Within LDA on r2SCAN+rVV10 geometries, a Pbcn Hf₀.₅Zr₀.₅O₂ (101) slab in vacuum (8 cation layers) (indexed on a 4.9 × 5.7 × 5.2 Å cell, Hf and Zr in alternate planes, with 3 H2O taken up on each face per 41 Å² cell) (remark: the same calculation in r2SCAN+rVV10 missed its lab check) is found to have a surface energy per unit area (mean of both faces, relative to the crystal and free H2O at 0 K) of -0.38 J/m^2.